{"formula": "monoclinic ordered Ba0.5Sr1.5H3Br", "sg": "Cm, No. 8", "xc": "r²SCAN", "average nearest-neighbor distance around Ba (CN = 7) [angstrom]": 2.692, "average nearest-neighbor distance around Sr (CN = 7) [angstrom]": 2.608}